Simulation summary

Formula	Case	Functional	Remark	Result
(101)-oriented α-cristobalite SiO₂ with 4.9 single surface silanol groups per square nanometer	etch step (*O)SiF3 + HCl(g) + NH3(g) → *OH + NH3(g) + SiClF3(g) (HCl breaking the last Si-O back bond, with NH3 as the proton's relay; once the site has reacted with 2 HF), 1.63 nm² cell	HSE06-D3(BJ)//r²SCAN+rVV10 with a ωB97M-V cluster correction	r2SCAN+rVV10 missed its lab check on barriers; a higher saddle may lie on the way; the saddle covers only a later part of the step; the saddle covers only part of the step	reverse barrier (from an intermediate) 0.50 eV
clean Si(001)-2x1 with its in-plane lattice constant changed by +3.0%	reaction Ge (second layer) + Si (top layer) → Ge (top layer) + Si (second layer) (direct exchange between the top two layers; the two bonded atoms swap places directly, with no adatom or vacancy to help), 2.51 nm² cell	RPBE//r²SCAN+rVV10	not checked against measurements; a bare dimer is flat rather than buckled in some state; a higher saddle may lie on the way; a structure isn't fully relaxed; on this stretched face a flat dimer may be lower; other bonds change too	reverse barrier (largest rise from a minimum to a saddle) 1.84 eV
hydroxylated wurtzite ZnO(0001) with 5.6×10¹⁴ cm⁻² bridging OH groups	reaction O-InEt2* + H2O → O-InEt(OH)* + C2H6 (co-reactant's ligand exchange; following O-H* + InEt3 → O-InEt2* + C2H6; the grafted In is bonded to one O and one OH of the surface), 1.08 nm² cell	ωB97M-V//r²SCAN+rVV10	r2SCAN+rVV10 missed its lab check on barriers; a higher saddle may lie on the way; the barrier may be largely the molecule's release from another site; the polar slab has an unscreened field; the saddle covers only a later part of the step; the saddle covers only part of the step	reverse barrier (from the adsorbed products) 1.68 eV
Ge(110) with a single hydrogen atom chemisorbed on each first-layer germanium atom	etch step (*Ge)(*GeH)2Ge(OH) + H2O(g) + NH3(g) → (*GeH)2Ge(OH)2 + *GeH + NH3(g) (H2O breaking the Ge-Ge back bond, with NH3 as the proton's relay), 1.36 nm² cell	RPBE//r²SCAN+rVV10	r2SCAN+rVV10 missed its lab check on barriers; a higher saddle may lie on the way; the saddle covers only a later part of the step; the saddle covers only part of the step	reverse barrier (from the adsorbed products) 1.18 eV
β-Si₃N₄(0001) with respective NH₂ and NH surface densities of 6.0 and 6.0 nm⁻²	reaction Ta-N-H* + TiCl4 → Ta-N-TiCl3* + HCl (next cycle's ligand exchange; following N-H* + TaCl5 → N-TaCl4* + HCl and then N-TaCl4* + NH3 → N-TaCl3(NH2)* + HCl and then N-TaCl3(NH2)* + NH3 → N-TaCl2(NH2)2* + HCl and then N-TaCl2(NH2)2* + NH3 → N-TaCl(NH2)3* + HCl and then N-TaCl(NH2)3* + NH3 → N-Ta(NH2)4* + HCl; the grafted Ta is bonded to one NH of the surface), 1.50 nm² cell	r²SCAN+rVV10	this method missed its lab check on barriers; a higher saddle may lie on the way; the saddle covers only a later part of the step; the saddle covers only part of the step	reverse barrier (from the adsorbed products) 0.02 eV
Si(111) terminated with one Br per outermost Si atom	etch step F(g) → F (on the site's own Si), with none of the surface's bonds parted (the first reaction of F• near the Si-Si back bond of (*Si)3SiBr), 1.15 nm² cell	r²SCAN+rVV10	this method missed its lab check on barriers; a barrierless path may exist; another bond may react more easily; its electronic state is in doubt; semilocal DFT tends to lower or remove radicals' barriers; the etchant has already bound at the start; the saddle covers only part of the step; the saddle may be that of another motion	reverse barrier 0.42 eV
Co (0001) surface, no adsorbates	etch step CH3Cl(g) → CH3 (on 3 Co) + Cl (on 3 Co) (CH3Cl breaking its C-Cl bond), 0.84 nm² cell	RPBE//r²SCAN+rVV10	not checked against measurements; a higher saddle may lie on the way; the saddle covers only a later part of the step; the saddle covers only part of the step; the saddle may be that of another motion	reverse barrier 0.21 eV
Ge dangling bond bonded to two Si atoms and one Ge atom near the interface between SiO₂ and fully relaxed Si₀.₅Ge₀.₅(001)	0.9 Å into the Si0.5Ge0.5 from interface 1, total charge 0, reaction: Ge-H → bare Ge + H in a nearby bond	RPBE	one path at one site in one model; the products have a lower arrangement; the same calculation in HSE06 missed its lab check	reverse barrier 0.24 eV; reaction energy (final less initial state) 1.63 eV
uncovered Pt(111) surface	reaction Hf(NMe2)4 → Hf(NMe2)3* + NMe2* (dissociative adsorption), 1.07 nm² cell	rev-vdW-DF2//r²SCAN+rVV10	r2SCAN+rVV10 missed its lab check on barriers; a higher saddle may lie on the way; crowded by its periodic images; its electronic state is in doubt; the saddle covers only a later part of the step; the saddle covers only part of the step	reverse barrier 0.06 eV
Si3≡Si• dangling bond near the SiO₂/Si(001) interface, model 3	0.8 Å into the Si from interface 2, total charge 0, reaction: Si• + HF → Si-F + H	HSE06	one path at one site in one model; the released atom ends up bonded, not free; the products have a lower arrangement; not checked against measurements	reverse barrier 1.35 eV; reaction energy (final less initial state) -0.25 eV
clean (101̄0) surface of AlN	reaction Ga(CH3)3(g) → Ga(CH3)2* + CH3* (dissociative adsorption; Ga(CH3)2 goes to the N atom and CH3 to the Al atom) at two top atoms that face each other across a trough (bare Al and bare N), 1.23 nm² cell	HSE06-D3(BJ)//r²SCAN+rVV10	r2SCAN+rVV10 missed its lab check on barriers; a higher saddle may lie on the way; the saddle covers only a later part of the step; the saddle covers only part of the step; the saddle may be that of another motion	reverse barrier 0.55 eV
As atom with a dangling bond and two back bonds to Ga near the boundary between Al₂O₃ and As-terminated (001) GaAs	0.7 Å into the GaAs from interface 1, the upper As-terminated (001) face of GaAs against Al2O3, total charge 0, reaction: As-H + H′2 → As-H′ + HH′	HSE06	one path at one site in one model; an end point may not be fully relaxed; more than one step, with one saddle converged; not checked against measurements	reverse barrier 1.14 eV
anatase TiO₂(001) surface hydroxylated with 4.7 singly coordinated (terminal) OH per nm²	reaction O-H* + SiMe3(NMe2) → O-SiMe3* + HNMe2 (first ligand exchange), 1.28 nm² cell	r²SCAN+rVV10	this method missed its lab check on barriers; a barrierless path may exist; a higher saddle may lie on the way; a lower path may exist; the saddle covers only a later part of the step; the saddle covers only part of the step	reverse barrier (from the adsorbed products) 0.93 eV
fluorinated α-Al2O3(0001), with 15.3 F per nm²	ligand transfer F* + CCl4 → Cl* + CFCl3, which hands Cl to a top Al atom (originally bonded to 3 O and 3 F), 1.37 nm² cell	HSE06-D3(BJ)//r²SCAN+rVV10	r2SCAN+rVV10 missed its lab check on barriers; a lower path may exist; a surface atom is also pulled from its site; its electronic state is in doubt	reverse barrier (from the adsorbed products) 0.47 eV
an O vacancy near the interface of GeO2 on Ge(001)	1.9 Å into the amorphous GeO2 from interface 1, total charge +1, reaction: Ge-H-Ge → Ge-Ge + H on a nearby anion	HISS	one path at one site in one model; the products have a lower arrangement; not checked against measurements	reverse barrier 2.56 eV; reaction energy (final less initial state) -0.83 eV
normal Si-O bond in the near-interface region of the Si₄O₅N₂/Si(001) stack	1.4 Å into the amorphous Si4O5N2 from interface 1, total charge 0, reaction: among the atoms of Si-O + H2, a step that breaks H-H and forms Si-H and O-H	r²SCAN+rVV10	one path at one site in one model; a more direct path may be much lower; the products have a lower arrangement; not checked against measurements	reverse barrier 1.15 eV
a Si dangling bond (backed by three C) near the interface of nitrided SiO2 on the polar faces of 4H-SiC	0.7 Å into the 4H-SiC from interface 1, the Si face, (0001), of 4H-SiC against nitrided SiO2, total charge 0, reaction: Si-H + HCl → Si-Cl + H2	HISS	one path at one site in one model; the products have a lower arrangement; not checked against measurements	reverse barrier 1.42 eV; reaction energy (final less initial state) -0.04 eV
a Si dangling bond (backed by one Ge, one O and one Si) near the interface of HfO2/SiO2 on Si0.75Ge0.25(001) strained to Si	0.6 Å into the Si0.75Ge0.25 from interface 1, the upper (001) face of Si0.75Ge0.25 against SiO2, total charge +1, reaction: Si-H → H in one of that atom's back bonds	HSE06	one path at one site in one model; the end is hardly a minimum; this method missed its lab check	reverse barrier 0.02 eV
Ge dangling bond bonded to two Si atoms and one Ge atom near the interface between SiO₂ and fully relaxed Si₀.₂₅Ge₀.₇₅(001)	0.9 Å into the Si0.25Ge0.75 from interface 1, total charge 0, reaction: Ge• + H2O → Ge-OH + H	r²SCAN+rVV10	one path at one site in one model; the released atom ends up bonded, not free; the products have a lower arrangement; not checked against measurements	reverse barrier 0.46 eV; reaction energy (final less initial state) 0.51 eV
bare GaP(110) slab	etch step *PH2 + *PH → *P + PH3(g) (PH3 forming from PH2 and a neighbouring PH; once the site has reacted with 3 HF), 1.25 nm² cell	rev-vdW-DF2//r²SCAN+rVV10	not checked against measurements; the initial surface may have a lower form; the product's form varies between like surfaces	reverse barrier (from the adsorbed products) 0.31 eV
N vacancy near the pseudomorphic Al₀.₂₅Ga₀.₇₅N/GaN(0001) interface	4.2 Å into the GaN from interface 1, the Ga face, (0001), of GaN against Al0.25Ga0.75N, total charge +2, reaction: H in the N vacancy → the vacancy + H on a nearby anion	HSE06	one path at one site in one model; the products have a lower arrangement; not checked against measurements	reverse barrier 0.91 eV; reaction energy (final less initial state) 1.49 eV
oxygen vacancy near the a-La₂O₃/a-HfO₂ interface	0.5 Å into the amorphous La2O3 from interface 1, total charge 0, reaction: the O vacancy + H2 → 2 H on its cations	r²SCAN+rVV10	one path at one site in one model; the H2 is bound to the site; a doubtful saddle; no saddle lies above both ends; not checked against measurements	reverse barrier 2.37 eV
bare bixbyite In2O3(111)	ligand transfer O* + NbF5 → O-NbF4* + F*, which hands F to a top In atom (originally bonded to 5 O), 1.78 nm² cell	r²SCAN+rVV10	not checked against measurements; a higher saddle may lie on the way; includes a rearrangement of the surface	reverse barrier 0.59 eV
vacant O site near the boundary between HfO₂ and GaN(0001)	0.8 Å into the amorphous HfO2 from interface 1, the Ga face, (0001), of GaN against HfO2, total charge +2, reaction: H in the O vacancy + H on a nearby anion → the vacancy + H2	HSE06	one path at one site in one model; may include a change elsewhere in the stack; not checked against measurements	reverse barrier 0.30 eV